{"compound": "CuKSe(11-20) surface", "space_group": "P6_3/mmc", "system": "6.2 Å thin film", "method": "HSE12s", "calculated lowest direct bandgap [eV]": 2.692}
{"compound": "CoAl2", "space_group": "P4/mmm", "system": "Si substituting for Al, 1 in 16", "method": "TM", "remark": "doubtful: it includes the strain energy of another functional's geometry", "substitution energy E_sub [eV]": -0.1}